Calculated properties

herzenbergite (tin monosulfide); r²SCAN+rVV10 shifted to the HSE06 gap; calculated absorption onset relative to the band gap: 0.74 eV; direct optical absorption onset E_onset at 10 μm⁻¹: 2.07 eV; coefficient of direct absorption for 589 nm light: 10 per μm; limiting efficiency of a 0.5-micrometre-thick solar cell based on the direct absorption spectrum: 11.2 %
cadmium selenide (CdSe) (space group #87); r²SCAN; r2SCAN band gap without spin-orbit coupling: 1.26 eV; vs measured: CdSe (P63mc): band gap = 1.7 eV (bulk)